Calculated properties

## surface reaction Al(CH$_{3}$)$_{3}$F_ad → Al(CH$_{3}$)$_{3}$_ad + F_ad on Al-terminated Al$_{3}$Ta(110) in the presence of 8.6 coadsorbed C per nm², 1.4 nm² cell
rev-vdW-DF2 results
remark: this method missed its lab check on clean surfaces' barriers; the surface itself rearranges; the layer rearranges into a lower form than its reference; the layer has a lower arrangement that the search missed; counts from the reactant's rearranged layer; may include a further rebuilding of the surface; further bonds break past the saddle
intrinsic activation energy of the surface step, from the adsorbed reactant: 0.99 eV

## product adduct in the gas-phase ligand-exchange reaction of MoHCl$_{4}$ with AlH$_{3}$ to give MoH$_{2}$Cl$_{3}$ and AlH$_{2}$Cl, doublet
ωB97M-V//ωB97X-D3(BJ) (ωB97X-V for some structures) results
remark: not checked against measurements
H − H(separated reactants) at 298 K: -263.6 kJ/mol

## bare Pt(111), C atom (bonded to O and Mo; one of 3 alike) of intact adsorbed Mo(CO)6, coverage 0.94 per nm²
RPBE ΔSCF on r2SCAN+rVV10 geometries results
remark: its lab check passed, but had no case like this; at best metastable, as a reacted form is lower
C 1s core-level binding energy relative to E$_{F}$ (calibrated against one experimental peak): 285.62 eV

## β-gallium oxide, Ca$_{Ga}$–Ge$_{Ga}$, charge 0, on the Ga site with 6 O at 1.94 to 2.07 Å and the Ga site with 4 O at 1.84 to 1.87 Å, atom: O with 1 Ge at 1.73 Å, 1 Ga at 1.84 Å and 1 Ca at 2.21 Å, 1.7 Å from the defect
r2SCAN ΔSCF results
remark: such values missed their lab check
O 1s XPS chemical shift vs. the equivalent site in the defect-free crystal: 0.30 eV
O 1s binding energy minus its site-averaged value in the defect-free lattice: 0.42 eV
O 1s BE shift due to initial-state effects, relative to the same lattice site in the pristine bulk: 0.11 eV
final-state contribution to the O 1s core-level shift relative to the same site in the perfect crystal: 0.19 eV

## the first intermediate in the aqueous cleavage of the Si-O bond of Si(CH3)(OH)2-OSiH3 (a cluster model of a low-k organosilicate) by water, 2 further explicit waters, in pure water, associative path; at this point: adduct
ωB97M-V/SMD//B3LYP-D4 results
Si–O(leaving group) Wiberg bond index: 0.52
IAO charge on the central Si atom: 1.78 e
leaving O atom charge (IAO): -1.04 e

## orthorhombic molybdenum trioxide, Br$_{O}$ defect, on the 4c site with 1 Mo neighbours at a mean 1.67 Å
HSE06 results
remark: a lower state may be missing; this method missed its lab check on levels
PL FWHM (300 K, hole capture, initial charge 0): 0.56 eV

## gaseous PbBr3, name: lead tribromide
binary-encounter-Bethe (BEB) theory on G0W0 levels//ωB97X-D3(BJ) results
remark: not checked against measurements; too low, as an outer core shell is left out
total electron-impact ionization cross section at 70 eV: 17.1 Å²
total electron-impact ionization cross section at 100 eV: 15.7 Å²
total electron-impact ionization cross section at 200 eV: 11.5 Å²
total electron-impact ionization cross section at 500 eV: 6.31 Å²
total electron-impact ionization cross section at 1000 eV: 3.72 Å²

## bare amorphous InGaZnO4, etch step COF2(g) → COF (on 1 Ga and 1 O) + F (on 2 Zn), with the surface's O-Ga and In-O formed (COF2 breaking its C-F bond), 1.16 nm² cell
rev-vdW-DF2//r2SCAN+rVV10 results
remark: not checked against measurements; one patch of a glass that a learned potential made
ΔE (separated reactants → product): -1.51 eV

## β-ZrF4(100) with one added ZrF4 unit, reaction Zr(dmae)3* + F* → ZrF(dmae)3(g) (dmae = 2-dimethylaminoethoxide) at the added Zr atom (originally bonded to 6 F), 1.54 nm² cell
r2SCAN+rVV10 results
remark: not checked against measurements
energy required for desorption of the etch product: 4.05 eV

## amorphous InGaO_x (In/Ga = 1/2), nearest metal to an H on metal at an O vacancy holding one H (charge +1)
LAK on r2SCAN geometries results
remark: such values missed their lab check; a learned potential made the glass; some sites aren't minima in HSE06; some sites include a lasting rearrangement of the glass
average absolute value of e²qQ/h (C_Q) for ⁷¹Ga at 21 such sites occupied by gallium: 22.6 MHz
minimum magnitude of C_Q(⁷¹Ga) over 21 such Ga sites: 6.2 MHz
largest magnitude of the ⁷¹Ga quadrupole coupling constant C_Q over 21 sites where the metal is Ga: 45.9 MHz
SD (1σ) of absolute ⁷¹Ga C_Q values (21 Ga sites): 10.3 MHz
mean ⁷¹Ga quadrupolar coupling strength C_Q (magnitude) over 13 sites bonded to 3 O and 1 H: 22.4 MHz
mean ⁷¹Ga quadrupolar coupling strength C_Q (magnitude) over 8 sites bonded to 4 O and 1 H: 22.8 MHz

## amorphous InZnO_x (In/Zn = 1/5), O atom (bonded to 2 In and 2 Zn; 2.86 Å from the defect) at an O vacancy holding one H (charge +1; as H on metal; the missing O was bonded to 2 In and 2 Zn; nearest metals Zn at 1.9 Å, In at 2.2 Å, In at 2.4 Å, Zn at 2.7 Å and Zn at 3.6 Å)
LAK on r2SCAN geometries results
remark: such values missed their lab check; a learned potential made the glass
C_Q(¹⁷O): 2.28 MHz

## bixbyite In2O3 (space group Ia-3), Se on O's site, net spin 1 μB at charge +5 and 0 μB at charge +4
r2SCAN results
remark: it has rearranged away from the named sites; one charge is never the lowest (negative U); an unsure charge correction; one charge would lose its carrier to a band; from an extrapolated curve; such values missed their lab check
lattice relaxation energy in charge state +5, starting from the relaxed structure of charge state +4: 0.69 eV
HR factor, q = +5, starting at the q = +4 geometry: 22

## Al$_{2}$O$_{3}$ on InGaZnO$_{4}$ (both amorphous), added F atom (bonded to 1 Zn at 2.02 Å and 1 In at 2.12 Å with an angle of 100°; 6.0 Å into the amorphous InGaZnO4 from the interface) at an O vacancy with added F (charge +1; 6.0 Å into the amorphous InGaZnO4 from the interface) in a stack
r2SCAN ΔSCF on HSE06 geometries results
remark: atoms' shifts narrowly missed their lab check; one small model of the interface; includes a wider rearrangement of the stack
F 1s core-level binding energy referenced to the a-InGaZnO$_{4}$ VBM (calibrated against one experimental line): 683.33 eV

## amorphous In-Zn oxide (In:Zn = 5:1), O atom (neighbours In at 2.06 Å (which has 5 O), In at 2.10 Å (5 O), In at 2.18 Å (5 O)), defect-free, quenched sample 2, 1 eV broadening, energy scale calibrated to ZnO's measured peak
r2SCAN with a full core hole results
remark: such values missed their lab check; a learned potential made the glass
O K-edge absorption onset at a cross section of 0.25 Mb: 530.96 eV
centre of gravity of the oxygen K-edge X-ray absorption spectrum over 528–548 eV: 538.64 eV
energy position of peak 1 of 4 in the O K-edge X-ray absorption near-edge structure: 532.4 eV
O K-edge NEXAFS peak energy (2nd peak out of 4): 538.6 eV
energy position of peak 3 of 4 in the O K-edge absorption spectrum: 542.7 eV
location of the 4th of 4 maxima in the O K-edge absorption cross-section: 546.9 eV

## wurtzite gallium nitride, Cd$_{Ga}$–Li$_{i}$, charge +1, spin 1/2, about Cs symmetry, nucleus: Ga with 4 N at 1.94 Å, 1.94 Å from the atom with the most spin, mean of 2 alike
HSE06 results
remark: the isotropic part lacks core polarization
⁶⁹Ga isotropic hyperfine coupling: -100 MHz
Ga-69 dipolar hyperfine constant A$_{dip}$ (A∥ = A$_{iso}$ + 2A_dip): 2.23 MHz

## gaseous BH(tBu)2, name: bis(tert-butyl)borane
B2GP-PLYP-D3(BJ)//ωB97X-D3(BJ) results
remark: not checked against measurements; more diffuse functions might bind the anion more; the ion is at best metastable
AEA: -0.32 eV
vertical detachment energy of the anion: 0.06 eV

## GaAlSb2 (space group P-4m2), Mo on Al's site, an ordered alloy
DD-RSH-CAM results
nearest-neighbour Mo–Sb distance, charge state +1: 2.67 Å
distance of the Mo atom from the lattice site, charge +1: 0.07 Å
nearest-neighbour Mo–Sb distance, charge state 0: 2.69 Å
distance of the Mo atom from the lattice site, charge 0: 0.13 Å
nearest-neighbour Mo–Sb distance, charge state -1: 2.71 Å
distance of the Mo atom from the lattice site, charge -1: 0.05 Å

## short-circuited TiN(111)/Pca2_1-ZrO$_{2}$(001)/TiN(111) heterostructure with each electrode terminated by its Ti plane, 8 cation planes thick, rock-salt TiN strained to fit the film, abrupt single-domain model, polarization counted from cubic fluorite, with 1/2 H added for each outermost cation at its top interface, polarized toward the top interface
HSE06 band edges on the r2SCAN+rVV10 line-up results
remark: this method missed its lab check
φ$_{Bn}$ at the interface where P points from the electrode into the film: 1.32 eV
electron Schottky barrier height with polarization pointing toward the interface: 1.06 eV
E$_{F}$ − E$_{V}$ at the interface that the polarisation points away from: 4.23 eV
hole barrier height for polarization directed toward the interface: 4.49 eV

## pristine ($\bar{1}$11) facet of m-HfO$_{2}$, S atom (in ClOS; bonded to O and Cl, and to O of the surface) of reacted SOCl2 (split into ClOS (on Hf and O) and Cl (on Hf)), coverage 0.76 per nm²
HSE06 ΔSCF on r2SCAN+rVV10 geometries results
remark: not checked against measurements; other products may be lower; less sure, as electrons probably drifted into a level that the hole pulls down
S 2p3/2 XPS chemical shift with respect to S bound to O and 2 Cl in gas-phase SOCl$_{2}$: -1.47 eV

## the sixth transition state in the aqueous cleavage of the Si-N bond of SiF2-NH in the ring SiF2NH(SiH2NH)3 (a cluster model of silicon nitride) by water (helped by H3PO4), 3 further explicit waters, etchant at 1 mol/L, associative path; at this point: 3 H transfers
ωB97M-V/SMD//B3LYP-D4 results
Si–N(leaving group) Wiberg bond index: 0.47
IAO charge on the central Si atom: 1.86 e
leaving N atom charge (IAO): -0.94 e

## amorphous GaZnO_x (Ga/Zn = 1/5), Zn atom (bonded to 5 O at 1.94 to 2.41 Å), defect-free, quenched sample 7
r2SCAN results
remark: such values missed their lab check; a learned potential made the glass
C_Q (e²qQ/h) of ⁶⁷Zn: 28.6 MHz
η (EFG): 0.72

## low quartz (silica), F$_{i}$ defect, net spin 1 μB at charge 0 and 0 μB at charge -1
HISS results
remark: such values missed their lab check
vertical photoluminescence energy for electron capture at charge 0: 3.66 eV
vertical photoionization energy for electron emission from charge state -1: 8.00 eV
vertical emission energy for recombination of a valence band hole with the defect in charge state -1: 0.97 eV
vertical photoionization energy for hole emission from charge state 0: 5.31 eV

## cubic trimolybdenum silicide (Mo$_{3}$Si) (space group Pm$\bar{3}$n), phosphorus trapped by the molybdenum vacancy
RPBE on rescaled r2SCAN geometries results
remark: not checked against measurements
log₁₀(N$_{vac}$/N$_{host}$) for a trapped P fraction of 0.5 at T = 100 °C: -79.9
log₁₀(N$_{vac}$/N$_{host}$) for a trapped P fraction of 0.5 at T = 400 °C: -44.5
log₁₀(N$_{vac}$/N$_{host}$) for a trapped P fraction of 0.5 at T = 800 °C: -28.1

## TS1 for Ge–Si bond cleavage in Ge(SiH$_{3}$)(OH)$_{2}$-SiH$_{3}$ (SiGe cluster model) by aqueous OH⁻, 6 further explicit waters, etchant at 1 mol/L, associative path; at this point: Ge-O forms and 2 H transfers
B3LYP-D4/C-PCM results
d(Ge–Si) for the bond to the leaving group: 2.391 Å
unsigned wavenumber of the imaginary mode: 800 cm-1
forming Ge–O bond distance: 2.779 Å
angle between the incoming and leaving groups at the reaction center: 74 degrees

## Rh (space group Fm-3m), (5 5 -1) surface, unreconstructed, vicinal to (110)
RPBE on rescaled PBEsol geometries results
remark: not checked against measurements
surface energy per unit area: 2.12 J/m^2

## bilayer of GaSe-type GaInS2 (S-In-Ga-S from the bottom) on GaSe-type GaInS2 (S-Ga-In-S from the bottom) in AbbA AbbA stacking, sites lettered from the bottom, anions in capitals
optB86b-vdW results
remark: not checked against measurements
ΔE vs. AbbA BccB stacking: 72.07 meV per unit cell
interlayer gap Δz between the interfacial atomic planes: 3.620 Å

## single Ti atom adsorbed on monolayer MoSe$_{2}$
PBEsol results
remark: the same calculation in r2SCAN+rVV10 missed its lab check on metal adatoms; a closer site of lower spin may have been missed
adatom adsorption energy, E$_{ads}$ = E(slab+atom) − E(slab) − E(atom): -2.500 eV

## Si–Ge bond oxidation in SiH$_{2}$(GeH$_{3}$)-GeH$_{3}$ (SiGe model cluster) by aqueous HO$_{2}$⁻, 2 further explicit waters, etchant at 1 mol/L, multistep oxidation
PBE0-D3(BJ)/SMD//B3LYP-D4 results
remark: this method missed its lab check
ΔG(separated reactants → reactant complex) at 25 °C: 30.7 kJ/mol
Gibbs free energy of the first transition state (Si-O bond formation) relative to the separated reactants at 25 °C: 37.1 kJ/mol
relative Gibbs energy of the intermediate adduct (25 °C, separated reactants taken as zero): 22.6 kJ/mol
free energy of the second transition state (formation of the Ge-O bond, cleavage of the Si-Ge and O-O bonds and hydrogen transfer) with respect to the isolated reactants at 25 °C: 46.8 kJ/mol
Gibbs free energy of the product complex relative to the separated reactants at 25 °C: -388.5 kJ/mol

## Ni (space group Fm-3m), A step (close-packed, with a square microfacet) on the (111) surface, unreconstructed, one layer high, from the vicinal (223) surface with terraces 9.9 Å wide
PBEsol results
remark: the same calculation in r2SCAN+rVV10 missed its lab check
step energy per repeat unit along the edge: 444 meV
step line energy: 181.5 meV/Å

## bare AlN(10-10), ordered monolayer of the sulfonic acid C8H18O3S (R-SO3H → RSO3* + H*, R = octyl, H* on a surface anion), 3.24 molecules per nm², 1 per cell
rev-vdW-DF2 results
remark: this kind of calculation missed its lab check; such tilts were far too large
chain tilt angle from the surface normal: 50 degrees

## Ru(0001)-(2×2) with 0.25 ML of O in hcp sites, C atom (bonded to H and 2 C, and to Ru of the surface; C-C 1.44 to 1.45 Å, C-surface Ru 2.40 Å) of intact adsorbed CpH, coverage 0.99 per nm²
PBEsol ΔSCF on r2SCAN+rVV10 geometries results
remark: not checked against measurements; a bond of the surface opens
core-level C 1s binding-energy shift (relative to C bonded to H and 2 C in gaseous CpH, 1.35 and 1.46 Å from its heavy neighbours, after adding the adsorbate-free surface's work function): -0.69 eV

## Ti(CH3)2Cp2 adsorbed on Si/Ti-terminated Ti5Si3(0001)
detailed balance with unit sticking on optB88-vdW//rev-vdW-DF2 results
remark: the same calculation in rev-vdW-DF2 missed its lab check on binding energies; the program warned about an electronic state
lg(k$_{des}$/s⁻¹) at T = 200 °C: -1.2
lg(k$_{des}$/s⁻¹) at T = 300 °C: 2.2
lg(k$_{des}$/s⁻¹) at T = 400 °C: 4.5